DFT results

When interstitial H₂ in a-InGaZnO₄ (cooling rate 270 K/ps) (mean over sites beside voids, Fermi level at the conduction band minimum, against H2 gas) is calculated with HSE06 (remark: a learned potential made the glass; not checked against measurements), the formation energy of intact H₂ in charge state 0 is 0.16 eV.